First-principles data

The band of the O-H stretch of OH bonded to Si (one mode per cell) at the reacting site before the step Y-O-H* + HfCl4 → Y-O-HfCl3* + HCl (earlier: YCp3 binds at O-H and loses Cp as CpH, then H2O replaces the grafted group's Cp with OH, releasing CpH (twice)) on low-cristobalite SiO2(101) (single-silanol coverage: 4.9 nm⁻²) (1.6 nm² cell) was studied in r²SCAN+rVV10 (remark: such values missed their lab check in r2SCAN+rVV10; one OH had gained or lost an atom beforehand, which the equation doesn't show; noisy force constants), where its harmonic wavenumber equals 3796 cm-1, its anharmonic wavenumber (Morse estimate) equals 3609 cm-1 and its harmonic wavenumber with D in place of H equals 2764 cm-1.